Computed values

compound	method	remark	n-type SBH [eV]	p-type SBH [eV]
HoMg(100) [Pm-3m] on top of CaGeN2(001) [I-42d]	r2SCAN+rVV10 with HSE06 band edges	this method failed a lab check: a barrier's change between two metals on one substrate; 4f levels left out	1.27	2.74